Simulation summary

| compound | space group | case | functional | result |
|---|---|---|---|---|
| cubic Ca2Sn | Fm-3m | P substituting for Sn, 1 in 8 | HSE06 | calculated energy separation between the highest filled and lowest empty states 0.000 eV |
| monoclinic barium bismuth oxide | C2/m | As dopant on a Bi site (AsBi) (site 1 of 2), 25% As substitution | r2SCAN | calculated energy separation between the highest filled and lowest empty states 0.995 eV |
| In3As2Sb | P63mc | - | r²SCAN+D3(BJ) | calculated energy separation between the highest filled and lowest empty states 0.000 eV |
| MgO2 | Pa-3 | P substituting for Mg, 1 in 8 | PBEsol | calculated energy separation between the highest filled and lowest empty states 0.000 eV |
| SrBi2O4 | C2/m | P substituting for O (site 2 of 4), 1 in 16 | DD-r²SCANH | calculated energy separation between the highest filled and lowest empty states 2.224 eV; net spin magnetic moment per cell 1 μB; maximum atom-resolved spin moment 0.359 μB |
| Cd3Sn3WO12 | R3 | neutral Cd vacancy (VCd), 38-atom simulation cell | r²SCAN+D3(BJ) | calculated energy separation between the highest filled and lowest empty states 0.572 eV |
| InSbTe2 | R-3m | - | HSE06 | calculated energy separation between the highest filled and lowest empty states 0.000 eV |
| Cd2Zn3S5 | Cm | As substituting for S (next to 4 Zn), 1 in 15 | HSE06 | calculated energy separation between the highest filled and lowest empty states 0.000 eV |
| tetragonal AIS | - | Co dopant on an In site (CoIn), 1 of 8 replaced | HSE06 | calculated energy separation between the highest filled and lowest empty states 0.661 eV; net spin magnetic moment per cell 4 μB; maximum atom-resolved spin moment 2.708 μB |
| SnSi6 | C2/m | neutral Si vacancy (site 4 of 6), 42-atom cell | HISS | calculated energy separation between the highest filled and lowest empty states 0.000 eV; maximum atom-resolved spin moment 0.045 μB |
| Li2MgCoF6 | R3 | Pb dopant on a Li site (PbLi) (6-fold site), 1 of 8 replaced | HSE06 | calculated energy separation between the highest filled and lowest empty states 0.120 eV; net spin magnetic moment per cell 11 μB; maximum atom-resolved spin moment 2.706 μB |
| ordered Hf0.75Zr0.25S0.5Se1.5 | P3m1 | P dopant on a S site (PS) (site 1 of 2), 1 of 8 replaced | HSE06+D3(BJ) | calculated energy separation between the highest filled and lowest empty states 0.000 eV |
| ordered In0.75Al0.25P0.5As0.5 | C2 | neutral P antisite on the In site (PIn) (site 2 of 2), 32-atom simulation cell | HSE03 | calculated energy separation between the highest filled and lowest empty states 0.000 eV; maximum atom-resolved spin moment 0.000 μB |
| Cd3Hg3S4Te2 | P3m1 | Bi substituting for Te (site 1 of 2), 1 in 6 | LDA | calculated energy separation between the highest filled and lowest empty states 0.000 eV |
| Mo4SSe2Te5 | Cm | As substituting for Se (site 2 of 2), 1 in 4 | HSE06 | calculated energy separation between the highest filled and lowest empty states 0.000 eV |
| Zr2TiPdNi3As4 | Pm | Pt dopant on a Pd site (PtPd), 1 of 4 replaced | HISS | calculated energy separation between the highest filled and lowest empty states 0.000 eV |